Computed values

Task: estimate the r2SCAN result for ScRe₃N₆ (scandium rhenium nitride) (P6₃22, no. 182).
Answer: density 10.12 g/cm³, energy above competing phases -155 meV/atom and cohesive energy 6.18 eV/atom

Task: estimate the r2SCAN result for Ruddlesden-Popper Sr2SnO4 (I4/mmm).
Answer: density 5.72 g/cm³, energy above competing phases 6 meV/atom and cohesive energy 5.24 eV/atom